Calculated properties

Calculations on the elementary step MoO2(NH3)Cl* → MoO2(NH2)Cl* + H* on β-Mo2N(001) (Mo/N termination) with RPBE//rev-vdW-DF2 (remark: this method puts whole depositions too far uphill) yield a reaction energy (each species adsorbed separately) of -0.83 eV.
With RPBE//r2SCAN+rVV10, we obtain for the reaction RuCp2 → Ru(C5H5)* + C5H5* (RuCp2 = bis(cyclopentadienyl)ruthenium) on ruthenium (0001) surface with an ordered (2×2) oxygen adlayer in hcp hollows at 1/4 monolayer coverage (in-plane cell area 1.01 nm²) (remark: not checked against measurements) a reaction energy (from the separated reactants to the adsorbed products, with the surface annealed) of 1.34 eV.
With r2SCAN+rVV10//rev-vdW-DF2, we obtain for surface decomposition of CH3CH2CH* to CH3CH2C* + H* on the Si termination of TaSi2(10-12) (remark: not checked against measurements) a reaction energy (each species adsorbed separately) of -0.27 eV.
With rev-vdW-DF2//r2SCAN+rVV10, we obtain for the etch step (*N)2(*NH)Hf(NH2) + HF(g) + H2O(g) → (*N)2(*NH)HfF + H2O(g) + NH3(g) (HF replacing NH2, with H2O as the proton's relay; Hf in place of the reacting Si atom; the site also has a dative bond to *NH) on NH2/NH-terminated β-Si3N4(0001) (6.0 NH2/nm², 6.0 NH/nm²) (A_cell = 1.50 nm²) (remark: not checked against measurements) a reaction energy (from the separated reactants to the separated products) of -1.34 eV, a reaction energy (from the separated reactants to the adsorbed products, before desorption) of -2.20 eV and a desorption energy of both gaseous products of 0.85 eV.
With r2SCAN+rVV10, we obtain for the reaction Si-N + CH3OH → Si-OCH3 + H-N of one molecule with one Si-N bond in Si36N22C28H54 model of a-SiCN:H at 39 at% H (single reaction site chosen for low E_product, 1.79 Å bond, first shell of attacked Si: 4 N, of leaving N: 3 Si, θ at N = 112° and 127° relative to the bond) (remark: this method missed its lab check on reaction energies; the glass is a bond-switching model) a reaction energy (from the free gas and the empty glass, negative if favourable) of -1.91 eV.
Calculations on CHNH2* dissociation to CNH2* + H* on the IrAl(110) surface exposing both Al and Ir with r2SCAN+rVV10//rev-vdW-DF2 (remark: not checked against measurements) yield a reaction energy (each species adsorbed separately) of -0.38 eV.
With optB88-vdW//r2SCAN+rVV10, we obtain for the reaction O-[C3H9Si]* + HfI4 → O-HfI3* + [C3H9Si]I at a full inhibitor layer of (dimethylamino)trimethylsilane (bound by SiMe3(NMe2) + H* → SiC3H9* + C2H7N; 2.8 per nm²), less one molecule per cell, on OH-terminated amorphous SiO2 (4.1 OH nm⁻²) (in-plane cell area 1.45 nm²) (remark: not checked against measurements; one patch of a glass that a learned potential made; the slab has a lower form) a reaction energy (from the separated reactants to the adsorbed products) of -0.38 eV and a reaction energy (from the separated reactants to the separated products) of -0.29 eV.
Calculations on the reaction [C2H5O]* + HfCl4 → Cl* + [C2H5O]HfCl3 at a full inhibitor layer of ethanol (bound by EtOH → C2H5O* + ½ H2; 6.7 per nm²) on clean (100) surface of TiN (in-plane cell area 1.78 nm²) with rev-vdW-DF2//r2SCAN+rVV10 (remark: not checked against measurements; in the adsorbed product the ligand only bridges to the surface) yield a reaction energy (from the separated reactants to the adsorbed products) of 0.87 eV.
With optB88-vdW//r2SCAN+rVV10, we obtain for the reaction Hf(NO3)4 → Hf(NO3)3* + NO3* on OH-terminated amorphous TiO2 (4.1 OH nm⁻²) (in-plane cell area 1.46 nm²) (remark: not checked against measurements; one patch of a glass that a learned potential made) a reaction energy (from the separated reactants to the adsorbed products, with the surface annealed) of -1.68 eV.
Calculations on the reaction Hf(MeCp)2Me(OMe) → Hf(MeCp)2(OMe)* + Me* (Hf(MeCp)2Me(OMe) = methoxo(methyl)bis(methylcyclopentadienyl)hafnium) at a full inhibitor layer of butanal (bound by butanal → C4H7O* + ½ H2; 4.0 per nm²) on bare (110) face of tungsten (in-plane cell area 1.48 nm²) with rev-vdW-DF2//r2SCAN+rVV10 (remark: not checked against measurements) yield a reaction energy (from the separated reactants to the adsorbed products) of 1.40 eV.
Calculations on the bond scission of adsorbed MoO2F that gives MoOF* and O* on molybdenum (321) with r2SCAN+rVV10//rev-vdW-DF2 (remark: this method puts whole depositions too far uphill) yield a reaction energy (each species adsorbed separately) of -0.45 eV.
Calculations on the etch step (*Ge)(*Si)(*SiCl)SiCl → the surface without it + SiCl2(g) (SiCl2 leaving, with its neighbour's Cl; Ge in place of one of the site's Si neighbours) on Si(100)-(2×1) slab fully Cl-capped at the dimers, one Cl per dimer atom (1.18 nm² slab cell) with rev-vdW-DF2//r2SCAN+rVV10 (remark: not checked against measurements; for the first to leave a perfect terrace) yield a reaction energy (to the adsorbed products, before desorption) of 4.08 eV.
Calculations on C2H4* → 2 CH2* on Rh(211) with rev-vdW-DF2 (remark: not checked against measurements) yield a reaction energy (each species adsorbed separately) of 0.31 eV.
With RPBE//rev-vdW-DF2, we obtain for the conversion of adsorbed CH3CHC(O)CHCCC and adsorbed oxygen into adsorbed CH2CHC(O)CHCCC and adsorbed OH on Ir(211) (remark: not checked against measurements) a reaction energy (each species adsorbed separately) of -0.02 eV.
With rev-vdW-DF2 on r2SCAN+rVV10 geometries, we obtain for the reaction Si-CH3 + HCl → Si-Cl + CH4 of one molecule with one Si-CH3 bond in OSG (SiCOH) with two methyl groups per three Si atoms (modeled as Si27C18O45H54) (typical-bond average, N = 3) (remark: the same calculation in r2SCAN+rVV10 missed its lab check on reaction energies; the glass is a bond-switching model) a reaction energy (from the free gas and the empty glass, with the by-product removed to the gas, negative if favourable) of -1.00 eV.
With r2SCAN+rVV10, we obtain for the etch step (*Ge)(*Si)SiF2 → the surface without it + SiF2(g) (SiF2 leaving; once the site has reacted with 1 F2) on Si0.5Ge0.5(100)-(2×1), with one F on each dimer atom (at a site where one Si atom starts bonded to F at 1.59, F at 1.59, Si at 2.34, Ge at 2.38 Å, 1.22 nm² cell) (remark: this method missed its lab check on desorption; one random arrangement of the alloy) a reaction energy (to the separated products) of 3.28 eV.
With r2SCAN+rVV10//rev-vdW-DF2, we obtain for surface decomposition of CH2CHNH2* to CHCHNH2* + H* on the Si termination of NiSi2(111) (remark: not checked against measurements) a reaction energy (each species adsorbed separately) of 0.02 eV.
With r2SCAN+rVV10//rev-vdW-DF2, we obtain for the decomposition of adsorbed AlH(N(CH3)3) into adsorbed Al(N(CH3)3) and an adsorbed H atom on Co(0001) (remark: this method puts whole depositions too far uphill) a reaction energy (each species adsorbed separately) of -0.20 eV.
With RPBE//rev-vdW-DF2, we obtain for the reaction C2H4* → 2 CH2* on Al-terminated γ-TiAl(110) (remark: not checked against measurements) a reaction energy (each species adsorbed separately) of -0.92 eV.
With HSE06-D3(BJ)//r2SCAN+rVV10, we obtain for the reaction Hf(NMe2)4 → Hf(NMe2)3* + NMe2* (Hf(NMe2)4 = tetrakis(dimethylamido)hafnium) on bare noncrystalline HfO2 (in-plane cell area 1.19 nm²) (remark: not checked against measurements; one patch of a glass that a learned potential made; other bonds change too) a reaction energy (from the separated reactants to the adsorbed products, with the surface annealed) of -4.69 eV.
With r2SCAN+rVV10//rev-vdW-DF2, we obtain for AlFI3* dissociation to AlFI2* + I* on the RhAl(110) surface exposing both Al and Rh (remark: this method puts whole depositions too far uphill; an adsorbate has partly split; a bond is so stretched that an adsorbate may be little more than its pieces) a reaction energy (each species adsorbed separately) of -0.47 eV.
With r2SCAN+rVV10, we obtain for the reaction MoCp2H2 → C10H11Mo* + H* (by C-H scission; MoCp2H2 = bis(cyclopentadienyl)dihydridomolybdenum) on bare (111) face of copper (in-plane cell area 0.88 nm²) (remark: not checked against measurements) a reaction energy (from the separated reactants to the adsorbed products) of -1.73 eV.
Calculations on the reaction O-H* + acetone → O-(acetone·H)* on amorphous Al2O3 with 7.2 OH per nm² (1.11 nm² cell) with rev-vdW-DF2//r2SCAN+rVV10 (remark: not checked against measurements; includes a surface proton's move; one patch of a glass that a learned potential made; the slab has a lower form) yield a reaction energy (from the separated reactants to the adsorbed products) of 0.06 eV.
Calculations on the etch step *NbCl4 + *Cl → NbCl5(g) (the Nb is an adatom, and takes Cl from the terrace) on Nb(110) with 0.8 Cl/nm² on the terrace (1.23 nm² slab cell) with r2SCAN+rVV10 (remark: not checked against measurements; its electronic state is in doubt) yield a reaction energy (to the adsorbed product in its lowest form found) of 0.76 eV and a desorption energy of the gaseous product (from its lowest adsorbed form found) of 6.92 eV.
With r2SCAN+rVV10//rev-vdW-DF2, we obtain for the Langmuir–Hinshelwood reaction HCl(a) + O(a) → OH(a) + Cl(a) on the Si-terminated (011) face of PtSi (Miller indices for b < a < c) (remark: not checked against measurements; the surface itself rearranges) a reaction energy (each species adsorbed separately) of -2.66 eV.
With rev-vdW-DF2, we obtain for the reaction Ta(CH3)2* + H* → Ta(CH3)* + CH4* on N-terminated ε-TaN(10-11) (remark: this method puts whole depositions too far uphill) a reaction energy (each species adsorbed separately) of 0.97 eV.
Calculations on I loss from cyclic CH(SiI)CHCHCHCH* to cyclic CH(Si)CHCHCHCH* and adsorbed I on Si-terminated NbSi2(10-12) with rev-vdW-DF2 (remark: not checked against measurements) yield a reaction energy (each species adsorbed separately) of -0.79 eV.
Calculations on the reaction TiBr4* + SiCl3* → TiBr3* + SiBrCl3* on Si-terminated C54-TiSi2(111) with optB88-vdW//rev-vdW-DF2 (remark: this method puts whole depositions too far uphill) yield a reaction energy (each species adsorbed separately) of 0.68 eV.
With RPBE//r2SCAN+rVV10, we obtain for the reaction Cl* + H* → HCl(g) (recombinative desorption) at neighbouring atoms of two dimers in one row (Ge-Cl and Ge-H) on otherwise H-covered Ge(001)-2×1, strained by +1.5% in its plane (2.64 nm² cell) (remark: not checked against measurements) a reaction energy (to the separated products) of 1.66 eV.
Calculations on the reaction HCl* + O* → OH* + Cl* on Si-terminated MnP-type RhSi(011) (axes b < a < c) with RPBE//rev-vdW-DF2 (remark: not checked against measurements) yield a reaction energy (each species adsorbed separately) of -2.49 eV.
Calculations on Cl atom transfer from adsorbed SiCl3I to the Si-terminated (112) surface of tetragonal WSi2, leaving SiCl2I* with r2SCAN+rVV10//rev-vdW-DF2 (remark: not checked against measurements) yield a reaction energy (each species adsorbed separately) of -1.70 eV.
With rev-vdW-DF2, we obtain for the elementary step *SiClI2 → *SiClI + *I on tetragonal-phase MoSi2(110) with mixed Mo/Si termination (remark: not checked against measurements) a reaction energy (each species adsorbed separately) of 0.20 eV.